## Zn₄SiO₆ [P2₁]
TASK results
calculated excess of the least direct gap over the band gap in TASK: 0.04 eV

## Ag₂Mo₃Te₆ [C2/m]
r2SCAN+rVV10 results
net moment: 0.00 μB per atom

## LiSrP [P6₃/mmc]
ensemble Monte Carlo (on r2SCAN's valleys corrected by HSE06) results
drift velocity of electrons at 100 kV/cm: 0.64 10⁷ cm/s

## LiSi₆C₆ [P3m1]
r2SCAN results
calculated least direct gap: 0.94 eV

## Pd₇Ge [Fm3̄m]
r2SCAN, intrinsic part, bands filled at 300 K results
spin Hall conductivity in r2SCAN: 436 ħ/e S/cm
spin Hall conductivity in r2SCAN with the spin along its own flow: 0 ħ/e S/cm

## Nb6NiIn [Pm-3]
r2SCAN results
Fermi velocity: 2.90 10⁵ m/s

## Mg₄₉Ge₁₇Bi₆Sb₄ [F4̄3m]
r2SCAN results
calculated least direct gap: 0.70 eV
calculated band gap with spin-orbit coupling: 0.28 eV

## ScHfTiN₃ [Imm2]
r2SCAN results
bulk modulus: 257 GPa

## V₃NiB₅ [Cmcm]
r2SCAN results
net moment: 0.00 μB per atom

## MoO₂F [I4/m]
r2SCAN+U results
volume: 13.6 Å³ per atom

## Na₂LiCl₂ [P3̄m1], (011̄2) slab
r2SCAN+rVV10 results
work function: 2.61 eV

## Ag₂BeSnS₄ [I4̄]
r2SCAN results
density: 4.62 g/cm³
energy above competing phases: 2 meV/atom
cohesive energy: 3.62 eV/atom

## MgV₂Ir₃Sb₃ [Imm2]
r2SCAN results
volume: 18.9 Å³ per atom

## Ge₅As₄P₂₅ [P1̄]
r2SCAN+rVV10 results
shear modulus: 16 GPa
Young's modulus: 41 GPa

## TaW12ReS28 [Pm]
r2SCAN with independent particles and HSE06's gap, at long wavelengths results
long-wave birefringence by independent particles: 0.639
long-wave refractive index by independent particles: 3.28

## Zr₇Al [Fm3̄m]
r2SCAN results
bulk modulus: 94 GPa